Calculated properties

When monoclinic Cs₄BiSbO₅ (space group Cm, #8) is calculated with DFT (r2SCAN) (remark: doubtful: two programs disagree under PBEsol), the electron effective mass is 1.36 m0.
We ran DFT (r2SCAN) on a LiInSi₂O₆ clinopyroxene(001) slab (10.1-Å-thick slab) and found that its average nearest-neighbor distance is 1.682 Å, its film thickness (nucleus to nucleus) is 9.223 Å and its closest atom–atom distance is 1.561 Å.
We ran hybrid DFT (HSE06) on a neutral vanadium monovacancy (v_V) (site 2 of 5) in orthorhombic V₁₂MnAl₃ (space group Pmmm, #47) (32-atom cell, chemical potentials of the pure elements) (remark: doubtful: it includes the strain energy of another functional's geometry) and found that its E_f is 2.28 eV.
When the (110) surface of RuIr2NiAl4 (space group P4mm) (8.4 Å film) is calculated with SOGGA, the D(E) averaged from about 0.2 eV below to about 0.2 eV above EF is 0.490 states/eV per atom.
When Fe5Al3 (space group Cmmm) is calculated with MS-PBEl, the total magnetic moment per atom is 0.14 μ_B/atom.
We ran DFT-PBEsol on a tetragonal Y₂ScAg(110) slab (space group P4/mmm, #123) (7.4-Å-thick slab) and found that its D(E) averaged from about 0.2 eV below to about 0.2 eV above EF is 1.474 states/eV per atom.
We ran hybrid DFT (HSE06) on a tetragonal MgCoGe(100) slab (space group P4/nmm, #129) (9.6-Å-thick slab) and found that its computed bandgap is 0.00 eV.
When a neutral barium monovacancy (V_Ba) (23-fold site) in trigonal Ba₃MnGe₂O₈ (space group P3̄m1, #164) (supercell of 28 atoms) is calculated with DFT (r2SCAN), the net magnetic moment of the simulation cell (spin only) is 8 μB and the maximum spin magnetic moment on a single atom is 4.067 μB.
We ran hybrid DFT (HSE06) on a zirconium substitutional on strontium (Zr_Sr) in hexagonal SrZn₅ (space group P6/mmm, #191) (on 1 of 6 sublattice sites) and found that its substitution energy E_sub is 0.64 eV.
When KLiNb2O6 (space group R3) is calculated with DFT (r2SCAN) (remark: doubtful), the electron effective mass is 2.19 m0.
When BaCa2Mg (space group P4/mmm) is calculated with mBEEF (remark: doubtful: it includes the strain energy of another functional's geometry), the formation energy is 0.01 eV per atom.
When a tetragonal CaY₂O₂(100) slab (space group I4/mmm, #139) (7.8-Å-thick slab) is calculated with hybrid DFT (HSE06) (remark: doubtful), the D(E) averaged from about 0.2 eV below to about 0.2 eV above EF is 0.495 states/eV per atom.
We ran DFT (LDA) on cubic IrIn₂ (space group Fm3̄m, #225) and found that its D(E) averaged from about 0.2 eV below to about 0.2 eV above EF is 0.496 states/eV per atom and its Fermi-surface average of vF is 8.156 10⁵ m/s.
When a neutral Au interstitial in AuAsTe4 (space group C2/m) (36-atom cell) is calculated with DFT-PBEsol, the D(E) averaged from about 0.4 eV below to about 0.4 eV above EF is 0.500 states/eV per atom.
When a neutral gallium-on-tin antisite defect (Ga_Sn) in tetragonal Ga₅AlSn (space group P4/mmm, #123) (28-atom cell, chemical potentials of the pure elements) is calculated with hybrid DFT (HSE06) (remark: doubtful: it includes the strain energy of another functional's geometry), the E_f is -0.12 eV.
When Ag substituting for Cu in Hf4RhCu (space group P4/mmm) (1 in 4) is calculated with DFT (r2SCAN), the lattice parameter a is 3.220 Å, the lattice parameter c is 10.93 Å, the ⟨d⟩ from the doped site to its 8 NNs is 2.910 Å and the relative change in volume per atom is 1.341 %.